DFT results

Compound  Space group  Case  Method  Remark  Result
CaCo2B2N  I4/mmm  (100) surface, 3.4 Å film  LDA  doubtful: it includes the strain energy of another functional's geometry  surface energy σ 2.45 J m⁻²
ThOPo  P4/nmm  sheet, 2 layers  r2SCAN+D3(BJ)  -  hole effective mass m$_h$* harmonically averaged over directions 0.252 m_0
InGa5Sb6  P2  -  r2SCAN0  -  computed largest gap near E$_F$ 1.231 eV; computed highest occupied to lowest unoccupied eigenvalue gap 1.231 eV
MgCdZn2O4  I-4m2  (100) surface, 4.4 Å film  HSEsol  -  computed minimum direct band gap 2.909 eV
La$_3$W$_2$N$_6$  I4/mmm, #139  neutral B at an interstitial site (B$_{\mathrm{i}}$), 33-atom cell, from the pure elements  optB88-vdW  doubtful: it includes the strain energy of another functional's geometry  E$_f$ 1.49 eV
ZrIr$_4$Sn$_6$  I-42m, #121  -  PET-OMAD-S (machine-learned potential)  without LO-TO splitting  highest optical phonon frequency at Γ 265 1/cm
LaLuSc$_2$O$_6$  Imm2, #44  Cl substitutional on O (ClO) (site 3 of 3), 1 in 18  r²SCAN  -  energy of substitution 5.08 eV
Sc$_6$As$_2$S  C2/m, #12  -  BEEF-vdW  -  electronic density of states near the Fermi level (within about 0.2 eV) 1.020 states/eV per atom